Simulation summary

rutile-type ruthenium(IV) oxide, (100) face, 8.9 Å thin film
functional: PBEsol
mean nearest-neighbour distance: 1.911 Å
film thickness t from the outermost nuclear positions: 8.636 Å
smallest interatomic separation: 1.890 Å

CuAlPBr (R3m), two-dimensional (2D) nanosheet, 4-layer slab
functional: rev-vdW-DF2
mean nearest-neighbour distance: 2.368 Å
geometric thickness (center to center of the outermost atoms): 24.27 Å
mean spacing of neighbouring layers: 6.803 Å

NiPt (R-3m), (10-10) surface, 5.4 Å film
functional: PBEsol
mean nearest-neighbour distance: 2.498 Å
film thickness t from the outermost nuclear positions: 4.564 Å
smallest interatomic separation: 2.428 Å

Ba3GaN3, (0001)-oriented slab, ca. 8 Å thick, in the ordered crystal's own setting, outermost Ga sites occupied by Sc
functional: PBEsol
mean nearest-neighbour distance: 2.291 Å
geometric thickness (center to center of the outermost atoms): 6.657 Å
separation between a replacement atom and the closest atom in the rest of the thin film: 2.045 Å

Hf4ZrC5 (C2/m), (100) face, 14.1 Å thin film
functional: PBEsol
mean nearest-neighbour distance: 2.217 Å
film thickness t from the outermost nuclear positions: 12.83 Å
smallest interatomic separation: 2.117 Å

Hf5NbC6 (C2/m), (010) face, 9.8 Å thin film
functional: PBE
mean nearest-neighbour distance: 2.187 Å
film thickness t from the outermost nuclear positions: 7.937 Å
smallest interatomic separation: 2.116 Å

wurtzite aluminum phosphide, (10-10) face, 10.0 Å thin film
functional: r2SCAN
mean nearest-neighbour distance: 2.315 Å
film thickness t from the outermost nuclear positions: 8.162 Å
smallest interatomic separation: 2.243 Å

MnP-type PdGe (Pnma), (001) surface, 9.3 Å film
functional: PBEsol
mean nearest-neighbour distance: 2.484 Å
film thickness t from the outermost nuclear positions: 8.209 Å
smallest interatomic separation: 2.471 Å